Calculated properties

Q: What does GGA-PBEsol give for orthorhombic ordered Mg₀.₅Zn₀.₅O [Pmc2₁, orthorhombic] (+4.5% shear strain between [001] and [100])?
A: The nearest-neighbor distance averaged over all atoms is 1.966 angstrom, the d_min(O–first shell) is 1.959 angstrom and the maximum first-shell O–neighbour separation r_max is 1.988 angstrom.

Q: What does GGA-PBE give for Cd4GeSiO8 [I-4] (on the lattice of Zn4GeSiO8)?
A: The nearest-neighbor distance averaged over all atoms is 1.813 angstrom and the average nearest-neighbor distance at the 4-coordinate Cd site is 2.134 angstrom.